MACE-MPA-0+D3(BJ) (machine-learned potential) predicts that Li₂NbBiO₆ (space group R3, no. 146) (ordered R3 structure with 50% unlike-atom pairs) has a configurational energy relative to the ordered R3 structure containing 46% unlike pairs of 73.72 meV atom⁻¹.

DFT (r2SCAN) gives Sb2GaP2As (space group P3m1) (on the lattice of In2GaP2As) a calculated band gap Eg of 0.0 eV.